DFT results

DFT-r2SCAN run on As2Sn [P-3m1] finished: formation energy per atom = 0.1 eV atom⁻¹
DFT-PBE run on TaCoAs [Pnma] finished: formation energy per atom = -0.4 eV atom⁻¹
DFT-HSE06 run on CsKPd2F6 [Fm-3m] finished: formation energy per atom = -2.0 eV atom⁻¹
r2SCAN+rVV10 run on As2Be4CaSi [R-3m] finished: formation energy per atom = -0.4 eV atom⁻¹
r2SCAN+rVV10 run on K4CdP2 [R-3m] finished: formation energy per atom = -0.5 eV atom⁻¹
DFT-r2SCAN run on OSeZr [P213] finished: formation energy per atom = -2.6 eV atom⁻¹
DFT-PBE run on CrCsNO [Imma] finished: formation energy per atom = -1.1 eV atom⁻¹
DFT-r2SCAN run on NaSbTe2 [P63mc] finished: formation energy per atom = -0.5 eV atom⁻¹
DFT-HSE06 run on Cu3SSe3Ta [R3m] finished: formation energy per atom = -0.7 eV atom⁻¹
PBE0 run on CuMn2Sb2O6(OH)4 [P21/c] finished: formation energy per atom = -1.4 eV atom⁻¹
optB86b-vdW run on As2K2Pt [Cmmm] finished: formation energy per atom = -0.5 eV atom⁻¹
DFT-PBE run on B7H5O8 [C2] finished: formation energy per atom = -1.6 eV atom⁻¹
r2SCAN+U run on CoFe4GaO8 [P21] finished: formation energy per atom = -1.7 eV atom⁻¹
DFT-r2SCAN run on KGaO2 [Pna21] finished: formation energy per atom = -2.0 eV atom⁻¹
DFT-PBEsol run on Cu2O5Sr2 [P2/m] finished: formation energy per atom = -1.6 eV atom⁻¹
r2SCAN+rVV10 run on IPtSb [F-43m] finished: formation energy per atom = -0.3 eV atom⁻¹